Formula & Symmetry & Method & Formation energy [eV/atom] \\
\hline
Ni2Rh3 & C2/m & r2SCAN & 0.03 \\